First-principles data

Q: What does r2SCAN+rVV10 give for Gd2SnO4 (P21/c)?
A: The ρ is 7.48 g/cm3, the decomposition energy (negative if stable) is 131 meV atom⁻¹ and the energy of cohesion is 6.37 eV/atom.